Simulation summary

formula & case & theory & remark & shortest B-Ti distance from the solute [Å] & shortest B-Si distance from the solute [Å] & Voronoi polyhedral volume of the B solute atom [Å^3] \\
\hline
B interstitial at the coincidence-lattice interface between Si-terminated CoSi2(111) and Ti(0001) & most stable solute site, one solute atom every 0.86 nm², 7:12 match of surface cells, rotated 10.9°, Ti strained -2.2% and -2.2% in-plane & DFT (r2SCAN) & an idealized interface, with no sites tried inside the Ti; the partner has distorted; the host has moments that may be an artifact; the interface was relaxed in a higher electronic state & 2.19 & 2.21 & 11.0 \\